Computed values

Formula & System & Theory & Remark & O–Si bond length [Å] \\
\hline
amorphous SiO2 with 4.1 OH per nm² & surface O atom (bonded to Si; 3.6 Å below the adsorbate-free surface's top heavy atom) beside adsorbed atomic F, coverage 0.69 per nm² & r2SCAN+rVV10 & one small patch, and a learned potential made the glass; the surface is metastable, as it has a lower form; a bond of the surface opens & 1.65 \\